Calculated properties

Si32P4O74 model of phosphosilicate glass with one phosphorus atom per eight silicon atoms, reaction Si-O + H2S → Si-SH + H-O of one molecule with one Si-O bond, before reaction, molecule adjacent to a single bond of length 1.63 Å selected for low TS energy, target Si bound to 4 O, departing O bound to 2 Si with a bond angle of 127° | r2SCAN+rVV10 (remark: the glass is a bond-switching model) | net Bader charge of the silicon atom under attack 3.27 e | leaving O Bader charge -1.63 e | Bader charge of the sulfur from the molecule 0.06 e | net Bader charge on the transferring H -0.01 e
organosilicate glass (SiCOH) with one methyl group to three Si (modelled as Si30C10O55H30), reaction Si-O + CH3OH → Si-OCH3 + H-O of one molecule with one Si-O bond, at one 1.64 Å bond picked as typical, with the attacked Si bonded to 3 O and 1 C, and the leaving O to 2 Si at an angle of 132° to the bond, in the product | r2SCAN+rVV10 (remark: the glass is a bond-switching model) | net Bader charge of the silicon atom under attack 3.14 e | leaving O Bader charge -1.50 e | Bader charge of the oxygen from the molecule -1.39 e | net Bader charge on the transferring H 0.68 e
amorphous Si44O66 cell representing SiOₓ at x = 1.5, reaction Si-Si + H2 → Si-H + H-Si of one molecule with one Si-Si bond, at one 2.36 Å bond picked for a low transition state and for a low product, with the attacked Si bonded to 2 O and 2 Si, and the leaving Si to 2 O and 2 Si at angles of 100°, 101° and 108° to the bond, in the product | r2SCAN+rVV10 (remark: the glass is a bond-switching model) | net Bader charge of the silicon atom under attack 2.09 e | leaving Si Bader charge 2.28 e | atoms-in-molecules (AIM) net charge of the molecule's attacking hydrogen -0.68 e | net Bader charge on the transferring H -0.65 e
organosilicate glass (SiCOH) with 25% of its bridges as Si-CH2-Si (Si32C16O48H32 model), reaction Si-C + HBr → Si-Br + H-C of one molecule with one Si-C bond, product configuration for scission of one 1.84 Å bond selected as typical, originally with 3 O and 1 C on the attacked Si and 2 H and 2 Si on the outgoing C, whose other bonds lay at 110°, 110° and 110° to it | r2SCAN+rVV10 (remark: the glass is a bond-switching model) | net Bader charge of the silicon atom under attack 3.13 e | leaving C Bader charge -0.73 e | Bader charge of the bromine from the molecule -0.70 e | net Bader charge on the transferring H 0.02 e
amorphous Si40O70 cell representing SiOₓ at x = 1.75, reaction Si-Si + HCl → Si-Cl + H-Si of one molecule with one Si-Si bond, at one 2.35 Å bond picked for a low transition state, with the attacked Si bonded to 3 O and 1 Si, and the leaving Si to 3 O and 1 Si at angles of 102°, 103° and 132° to the bond, at the transition state | r2SCAN+rVV10 (remark: the glass is a bond-switching model; the highest of 2 saddles) | net Bader charge of the silicon atom under attack 2.98 e | leaving Si Bader charge 3.10 e | Bader charge of the chlorine from the molecule -0.60 e | net Bader charge on the transferring H -0.65 e
amorphous SiOCN with 11 at.% H (Si40O40N18C10H14 model), reaction Si-O + HBr → Si-Br + H-O of one molecule with one Si-O bond, at one 1.61 Å bond picked as typical, with the attacked Si bonded to 2 O, 1 N and 1 C, and the leaving O to 2 Si at an angle of 152° to the bond, in the product | r2SCAN+rVV10 (remark: the glass is a bond-switching model; the attacked bond doesn't fully break) | net Bader charge of the silicon atom under attack 2.98 e | leaving O Bader charge -1.57 e | Bader charge of the bromine from the molecule -0.68 e | net Bader charge on the transferring H 0.68 e
hydrogenated a-SiC containing 42 atom % H (Si40C44H60 supercell), reaction Si-CH3 + H2S → Si-SH + CH4 of one molecule with one Si-CH3 bond, at one 1.85 Å bond picked for a low transition state, with the attacked Si bonded to 4 C, and the leaving C to 3 H and 1 Si at angles of 105°, 111° and 116° to the bond, before the molecule comes | r2SCAN+rVV10 (remark: the glass is a bond-switching model) | net Bader charge of the silicon atom under attack 2.78 e | leaving C Bader charge -0.76 e